DFT results

Crystal  Space group  System  Functional  Remark  Result
tetragonal intermetallic Ti3Ru2Ir  I4/mmm, tetragonal  (001) in-plane biaxial strain of +2.4%  PBEsol+DMFT  -  calculated band gap 0.00 eV
FeZrF6  Fm-3m  -  v2-sregTM  -  electronic density of states near the Fermi level (within about 0.4 eV) 0.505 states/eV per atom; spin polarisation near the Fermi level -100 %; largest on-site spin moment 3.725 Bohr magnetons
rhombohedral manganese cobalt fluoride MnCoF6  R-3, rhombohedral  -  DFT-HSE06  not the ground state  electron effective mass 2.16 m_e
tetragonal O2 Pb2 Se2 Zr1  I4/mmm, tetragonal  -  DFT-r2SCAN  -  heat of formation -1.75 eV/atom
PbCoC2O6  R-3m  -  SevenNet-l3i5 (machine-learned potential)  -  c44 5.69 GPa; Hill-averaged Poisson ratio 0.390
rhombohedral Ba1 Cd1 Cl1 P1  R3m, rhombohedral  lattice parameters set to BaSrPCl values  r2SCANh  -  calculated band gap 1.88 eV
rhombohedral strontium tin zirconium oxide SrSnZr2O6  R3, rhombohedral  at a pressure of 16 GPa  PET-OMAD-S (machine-learned potential)  -  mean atomic volume 12.5 A^3/atom
orthorhombic lanthanum ruthenium carbide LaRuC2  Amm2, orthorhombic  -  RPA@r2SCAN  -  heat of formation -0.14 eV/atom